How well do first-principles methods describe Sr3ZnNb2O9 (P-3m1)?

Lattice constant a: calculated: GGA-PBE 5.719 Å; HSE 5.667 Å | measured: 5.66 Å (hexagonally ordered perovskite, ceramic); 5.658 Å (hexagonal perovskite, ceramic, 298 K)
Lattice constant c: calculated: HSE 6.968 Å; GGA-PBE 7.031 Å | measured: 6.929 Å (hexagonal perovskite, ceramic, 298 K); 6.95 Å (hexagonally ordered perovskite, ceramic)
Density: calculated: HSE 5.639 g/cm³; GGA-PBE 5.487 g/cm³; r²SCAN 5.63 g/cm³ | measured: 5.667 g/cm³ (1:2 ordered hexagonal perovskite, theoretical density from lattice parameters)